Calculated properties

- the transition state of the gas-phase reaction Ru(C2H5)Cp(CO)2 + Si(CH3)(OSiH3)3 → Ru(C2H5)(CH3)(CO)2 + Si(OSiH3)3(cyclo[CHCHCHCHCH]), singlet path; second reactant: a molecular model of a methyl; surface modeled: a low-k organosilicate: ωB97X-D3(BJ) (remark: another of the model's groups binds in the highest saddle, which may lie too low) breaking ruthenium–carbon bond distance 2.41 Å, Mayer bond order of the scissile ruthenium–carbon bond 0.61, breaking silicon–carbon bond distance 2.27 Å, Mayer bond order of the scissile silicon–carbon bond 0.60, length of the developing ruthenium–carbon bond 2.30 Å, Mayer bond order of the developing ruthenium–carbon bond 0.46